{"formula": "SrMg2N2", "sg": "No. 164", "xc": "r2SCAN+rVV10", "modulus of rigidity (G) [GPa]": 79, "elastic modulus (E) [GPa]": 189}
{"formula": "LaHf2TaN5", "sg": "Cmcm", "xc": "PBE", "modulus of rigidity (G) [GPa]": 126.8, "elastic modulus (E) [GPa]": 318}
{"formula": "MgSc2Se4 spinel", "xc": "r²SCAN", "modulus of rigidity (G) [GPa]": 24, "elastic modulus (E) [GPa]": 63}
{"formula": "MnMoO3F3", "sg": "No. 1", "xc": "r2SCAN+U", "modulus of rigidity (G) [GPa]": 41, "elastic modulus (E) [GPa]": 87}
{"formula": "ScHfOs2Ir6", "sg": "No. 38", "case": "spin polarization neglected", "xc": "r²SCAN", "modulus of rigidity (G) [GPa]": 151, "elastic modulus (E) [GPa]": 387}
{"formula": "Co2PtO5", "sg": "C2/c", "xc": "r²SCAN", "modulus of rigidity (G) [GPa]": 117, "elastic modulus (E) [GPa]": 299}
{"formula": "Ta5Sb4", "sg": "No. 87", "xc": "r²SCAN", "modulus of rigidity (G) [GPa]": 59, "elastic modulus (E) [GPa]": 150}
{"formula": "W2Re3B2", "sg": "C2/c", "xc": "r²SCAN", "modulus of rigidity (G) [GPa]": 139.7, "elastic modulus (E) [GPa]": 372}
{"formula": "Li2Ca3Zn2As4", "sg": "No. 164", "xc": "r2SCAN+rVV10", "modulus of rigidity (G) [GPa]": 41, "elastic modulus (E) [GPa]": 100}
{"formula": "YMgZn", "sg": "No. 189", "xc": "r²SCAN", "modulus of rigidity (G) [GPa]": 27.8, "elastic modulus (E) [GPa]": 72}
{"formula": "SrMgScF7", "sg": "No. 36", "xc": "r2SCAN+rVV10", "modulus of rigidity (G) [GPa]": 37, "elastic modulus (E) [GPa]": 94}
{"formula": "BaGeTeO6", "sg": "No. 149", "xc": "r²SCAN", "modulus of rigidity (G) [GPa]": 49, "elastic modulus (E) [GPa]": 128}
{"formula": "Sr3BiI3", "sg": "No. 221", "xc": "r²SCAN", "modulus of rigidity (G) [GPa]": 15, "elastic modulus (E) [GPa]": 38}
{"formula": "Sc2GeF8", "sg": "No. 12", "xc": "r2SCAN+rVV10", "modulus of rigidity (G) [GPa]": 26, "elastic modulus (E) [GPa]": 65}
{"formula": "Ag2PbSnI6", "sg": "R3", "xc": "r2SCAN+rVV10", "modulus of rigidity (G) [GPa]": 6, "elastic modulus (E) [GPa]": 15}
{"formula": "FeAl3O6", "sg": "No. 8", "xc": "r2SCAN+U", "modulus of rigidity (G) [GPa]": 97.9, "elastic modulus (E) [GPa]": 251}
{"formula": "BaCuZnP2", "sg": "I-4m2", "xc": "r²SCAN", "modulus of rigidity (G) [GPa]": 30, "elastic modulus (E) [GPa]": 79}
{"formula": "CaHgIn", "sg": "No. 194", "xc": "r²SCAN", "modulus of rigidity (G) [GPa]": 31, "elastic modulus (E) [GPa]": 75}
{"formula": "Ti2SnO6", "sg": "No. 14", "xc": "r²SCAN", "modulus of rigidity (G) [GPa]": 91, "elastic modulus (E) [GPa]": 231}
{"formula": "EuCuAs", "sg": "No. 194", "xc": "r²SCAN", "modulus of rigidity (G) [GPa]": 48.2, "elastic modulus (E) [GPa]": 118}
{"formula": "NaAlH4", "sg": "I41/a", "xc": "PBE", "modulus of rigidity (G) [GPa]": 12, "elastic modulus (E) [GPa]": 30}
{"formula": "C15 ZrMo2", "sg": "Fd-3m", "xc": "PBE", "modulus of rigidity (G) [GPa]": 57.9, "elastic modulus (E) [GPa]": 157, "measured": "shear modulus 66.1 GPa (C15 Laves, polycrystal, sample with 5% Mo, corrected for porosity, ultrasonic pulse-echo)"}
{"formula": "Sc2HfCu2P4", "sg": "No. 164", "case": "spin polarization neglected", "xc": "r²SCAN", "modulus of rigidity (G) [GPa]": 67, "elastic modulus (E) [GPa]": 169}
{"formula": "K3AgAu2Bi2", "sg": "No. 12", "xc": "r2SCAN+rVV10", "modulus of rigidity (G) [GPa]": 5, "elastic modulus (E) [GPa]": 14}